Calculated properties

OFR2 run on PdPtB [P2/m], +2.25% biaxial strain in the (001) plane, other dimensions held finished: density of states within about 0.2 eV of the Fermi energy = 0.296 states/eV per atom
r2SCAN run on cubic Co7Cu [Fm-3m, #225] finished: E_form = 0.05 eV per atom